Compound & Space group & Case & Functional & DOS within ~0.4 eV of EF [states/eV per atom] & Spin polarization P close to the Fermi level [%] & Total magnetic moment per cell [μ_B] & Largest atomic spin magnetic moment [μ_B] \\
\hline
rhombohedral CoAg & R3̄m & point defect Ru(Co), substituted fraction x = 1/16 & BEEF-vdW & 1.000 & -69.49 & 26.49 & 1.768 \\